gaseous SiCl(OH)2, name: chlorodihydroxosilicon | binary-encounter-Bethe (BEB) theory on Hartree-Fock orbitals with an ωB97M-V threshold (remark: not checked against measurements) | total electron impact ionisation cross-section at 10 eV 0.168 Å² | total electron impact ionisation cross-section at 12 eV 0.382 Å² | total electron impact ionisation cross-section at 15 eV 1.03 Å² | total electron impact ionisation cross-section at 20 eV 2.84 Å² | total electron impact ionisation cross-section at 30 eV 5.72 Å² | total electron impact ionisation cross-section at 50 eV 8.28 Å²
gaseous Mg(NMe2), name: (dimethylamido)magnesium | r²SCAN-D4//ωB97X-D3(BJ) (remark: not checked against measurements; a ground state's spin is unsure) | adiabatic IE 6.73 eV
β-Si3N4(0001) termination carrying 6.0 NH2 + 6.0 NH per nm², Cl atom (in C3H7Cl2Si; bonded to Si; one of 2 alike) of the adsorbed product of the step N-H* + Si(nPr)Cl3 → N-Si(nPr)Cl2* + HCl, coverage 0.67 per nm² | r²SCAN+rVV10 (remark: the product may have lower forms) | bonded Cl–Si distance 2.08 Å | height along the surface normal, measured from the adsorbate-free slab's topmost heavy atom 2.5 Å
hydroxylated monoclinic HfO2 (001) slab, 7.6 bridging OH per nm², 0.9 OH per nm² replaced by F, 1.05 nm² cell | HSE06//r²SCAN+rVV10 | ΔV_vac relative to the unmodified surface, referenced to the bulk-like potential in the slab interior 0.17 eV
substitutional Mg on the Ta site in amorphous Ta4N5, mean over sites | RPBE on r²SCAN geometries (remark: not checked against measurements; a learned potential made the glass; some hops differ from the host atom's; only 2 sites gave a value; sites were chosen for an easy hop of the host's atom) | attractive interaction energy with a neighbouring Ta vacancy (negative if repulsive) -0.21 eV | excess activation energy of vacancy-mediated hopping over Ta's own (hop barrier difference less vacancy binding) -0.80 eV
the gas-phase dissociative ionization e⁻ + FeI(CO)4 → FeI(CO)3 + CO⁺ + 2 e⁻ | B2GP-PLYP-D3(BJ)//ωB97X-D3(BJ) (remark: not checked against measurements; a ground state's spin is unsure) | 0 K thermochemical threshold energy 15.43 eV
amorphous Ga2O3, Ga atom (bonded to 4 O; 2.65 Å from the defect) at an O vacancy holding one H (charge -1; as H on metal; the missing O was bonded to 3 Ga; nearest metals Ga at 1.6 Å, Ga at 1.6 Å, Ga at 2.1 Å, Ga at 3.3 Å and Ga at 3.4 Å) | DFT (r2SCAN) (remark: such values missed their lab check; a learned potential made the glass; metals trap two of the electrons, and in HSE06 such forms are almost never as stable as charge +1) | quadrupole interaction constant C_Q of the ⁷¹Ga nucleus -12.6 MHz | η_Q 0.53
heavily N-doped Si3Ge (P-4m2) with 6.25% substitution on the Ge sublattice (7.5×10²⁰ cm⁻³), ordered alloy, periodic array of neutral dopants, at the undoped r2SCAN lattice, site symmetry m, no spin-orbit coupling | HSE06 on r²SCAN geometries (remark: not checked against measurements; another form is close in energy, and other methods may prefer it) | host-core-aligned shift of the valence band maximum (VBM) with doping -0.053 eV | spectral weight retained by the valence band edge 87 % | N contribution to the valence band maximum 1.9 % | VBM exchange splitting ΔE_ex (minority − majority) -0.023 eV | energy shift of the bottom of the conduction band on doping, with the cores of the host atoms lined up -0.013 eV | remaining spectral weight at the bottom of the conduction band 69 %
gas-phase dissociative electron attachment e⁻ + IrCp(thf) → IrCp⁻ + THF, thf: tetrahydrofuran | B2GP-PLYP-D3(BJ)//ωB97X-D3(BJ) (remark: not checked against measurements; a ground state's spin is unsure) | 0 K thermochemical threshold energy 0.18 eV
amorphous In-Ga-Zn oxide (In:Ga:Zn = 2:1:2), Zn atom (bonded to 4 O; 2.47 Å from the defect) at interstitial H (charge -1; as H on metal; nearest metals Zn at 1.6 Å, In at 2.1 Å, Zn at 2.5 Å, Ga at 2.5 Å and Zn at 3.2 Å) | LAK on r²SCAN geometries (remark: such values missed their lab check; a learned potential made the glass; usually not the lowest form at this charge; includes a lasting rearrangement of the glass) | zinc-67 quadrupolar coupling C_Q -13.6 MHz
amorphous InGaZnO4 with a low mass density of 5.53 g cm⁻³, Ga atom (bonded to 4 O; to 5 O without the defect; 3.02 Å from the defect) at interstitial H (charge -1; as a hydroxyl; nearest metals In at 2.5 Å, In at 2.7 Å, Ga at 2.9 Å, In at 3.0 Å and Ga at 3.0 Å) | DFT (r2SCAN) (remark: such values missed their lab check; a learned potential made the glass; it may ionize in a larger cell; metals trap two of the electrons, and in HSE06 such forms are almost never as stable as charge +1) | quadrupole interaction constant C_Q of the ⁷¹Ga nucleus 16.8 MHz | η_Q 0.70
interstitial P at the Σ7 (321)[-111] symmetric tilt grain boundary in bcc W, one P atom per 0.38 nm² of boundary, pulled along its normal at 0 K with the lateral lattice held, 60-site bicrystal 5.5 Å across at its narrowest with boundaries 13 Å apart, strain counted from the clean bicrystal's length, tension positive | RPBE | normal stress at 0% strain -9.6 GPa | normal stress at 3% strain 2.9 GPa | normal stress at 6% strain 13.2 GPa | normal stress at 9% strain 21.4 GPa | normal stress at 12% strain 26.7 GPa | normal stress at 13.5% strain 27.7 GPa
clean (110) facet of Mo, reaction [C4H10N]* + MoCl5 → Cl* + [C4H10N]MoCl4 at a full inhibitor layer of butylamine (bound by BuNH2 → C4H10N* + ½ H2; 5.9 per nm²), 1.54 nm² cell, gas at 10 Pa | transition-state theory on r²SCAN+rVV10 (remark: not checked against measurements; each molecule is taken to wait as the bound ion; from a constrained structure, not a true saddle; the adsorbed precursor is ionized, so this holds only at about one per cell; the top may be a constrained point on the way into the layer; with estimated vibrations) | base-10 logarithm of the per-site net rate in s⁻¹ at 250 °C, assuming no competing reactions -5.8 | base-10 logarithm of the per-site net rate in s⁻¹ at 400 °C, assuming no competing reactions -3.1 | base-10 logarithm of the per-site net rate in s⁻¹ at 550 °C, assuming no competing reactions -2.6
the gas-phase dissociative ionization e⁻ + AlF(OH) → Al(OH)⁺ + F + 2 e⁻ | CCSD(T)//ωB97X-D3(BJ) (remark: not checked against measurements) | 0 K thermochemical threshold energy 13.60 eV
gas-phase dissociation Cu(NMe2) → Cu + NMe2 | CCSD(T)//ωB97X-D3(BJ) (remark: not checked against measurements) | BDE(0 K) 2.10 eV
α-quartz germanium dioxide in P3121, germanium-site vacancy next to a hydrogen interstitial, in its lowest form at each charge | DD-r²SCAN (remark: the supercell may bias an open shell's anisotropy; not checked against measurements) | dE_f/dε for biaxial strain in the (001) plane, tension positive, q = 0 89 meV/% | strain derivative of the defect formation energy for uniaxial stress along [100] (tensile strain positive), charge state 0, minimum over defect orientations -13 meV/% | strain derivative of the defect formation energy for uniaxial stress along [100] (tensile strain positive), charge state 0, maximum over defect orientations 118 meV/%
the Ru-rich antiphase boundary on (1 1 1) with displacement vector 1/2[1 -1 1] in CsCl-type RuAl | PBEsol + Landauer transport (remark: the same calculation in r2SCAN missed its lab check on pure metals' clean boundaries) | specific resistance (resistance × area) 3.19 fΩ m² | 1 − T̄ (T̄ = mean electron transmission probability) 81.5 % | areal Landauer conductance 0.2554 ×10¹⁵ S/m²
bare Si(100), with buckled dimers (p(2×2)) versus dried amorphous SiO2, with strained, exposed Si and 1.4 free OH per nm², initial uptake of SnCl4 with no inhibitor, precursor at 10 Pa | transition-state theory on r²SCAN+rVV10 (no better than guessing on published processes) (remark: this method missed its lab check on sticking probabilities; first steps on ideal surfaces, not a film's selectivity; one patch of a glass that a learned potential made; the slab has a lower form; this approach missed its lab check on selectivity; uptake on bare Si may be too high) | log10 of the uptake rate on bare Si over that on dried SiO2 (250 °C) 2.6 | log10 of the uptake rate on bare Si over that on dried SiO2 (400 °C) 2.8 | log10 of the uptake rate on bare Si over that on dried SiO2 (550 °C) 3.0
the reaction IrO(CH2CHCHCH2)* → Ir(CH2CHCHCH2)* + O* on Ir(111) | rev-vdW-DF2 | stretched Ir-O bond length in the TS geometry (bond breaking) 2.42 Å | abs(ν_imag) at the TS, rigid slab 171 cm^-1 | net QTAIM charge on the adsorbate in the transition state -0.57 e | zero-point energy contribution to the forward activation barrier -0.02 eV
Pca21-phase HfO2 doped with 6.25% La and 6.25% Al (cation-site basis) and containing 3.12% compensating O vacancies (O-site basis), stress-free, one quasi-random Hf28La2Al2O62 cell | hybrid DFT (HSE06) (remark: the polar phase is strongly distorted) | average clamped static dielectric constant 24.5 | static dielectric tensor component ε_11 at fixed strain, with 1 along the long axis a 19.0 | clamped static relative permittivity along b 24.7 | static relative permittivity ε_r along the polar c-axis at constant strain 29.7
amorphous indium zinc oxide with an atomic In:Zn ratio of 1:1, Zn atom (bonded to 4 O; 2.71 Å from the defect) at an O vacancy holding one H (charge +1; as H on metal; the missing O was bonded to 1 In and 3 Zn; nearest metals Zn at 1.9 Å, Zn at 2.0 Å, Zn at 2.1 Å, Zn at 2.7 Å and In at 3.0 Å) | LAK on r²SCAN geometries (remark: such values missed their lab check; a learned potential made the glass; includes a lasting rearrangement of the glass; the sign means little, as η is near 1) | zinc-67 quadrupolar coupling C_Q -19.8 MHz
amorphous In-Ga-Zn oxide (In:Ga:Zn = 1:3:6), O atom (neighbours Ga at 1.83 Å (which has 4 O), Zn at 2.05 Å (4 O), Zn at 2.20 Å (4 O), In at 2.24 Å (5 O); 3.28 Å from the defect) at an O vacancy (charge +2; the missing O was bonded to 1 Ga and 3 Zn; nearest metals Zn at 2.1 Å, Zn at 2.4 Å, Ga at 2.5 Å, Ga at 2.9 Å and Zn at 3.2 Å) | LAK with a full core hole on r²SCAN geometries (remark: such values missed their lab check; a learned potential made the glass; the structure isn't a minimum in HSE06; includes a lasting rearrangement of the glass) | E_onset(with defect) − E_onset(without defect) for the same atom's O K-edge absorption 0.12 eV | shift of the intensity-weighted mean energy of the O K-edge absorption vs. the same atom with the defect absent -0.05 eV
OH-terminated a-MoO3 (4.1 OH/nm²) as a model for molybdenum native oxide, reaction C3H9OSi* + H* → C3H10OSi at a full inhibitor layer of (dimethylamino)trimethylsilane (bound by SiMe3(NMe2) + H* → SiC3H9* + C2H7N; 2.7 per nm²), 1.46 nm² cell | optB88-vdW//r²SCAN+rVV10 (remark: r2SCAN+rVV10 missed its lab check on layers' densities and losses; an approximate top, which may be no true saddle; one patch of a glass that a learned potential made) | activation energy barrier 1.01 eV
O diffusion along the coincidence interface of Mo(110) with Ti-terminated TiN(111), matched at 14:13 surface cells, rotated by 0.8°, TiN strained by 0.2% and -2.7% | DFT-PBEsol (remark: the same calculation in r2SCAN missed its lab check; an idealized interface) | diffusion barrier of interstitial O along [-111] 1.69 eV | diffusion barrier of interstitial O along [1-12] 1.69 eV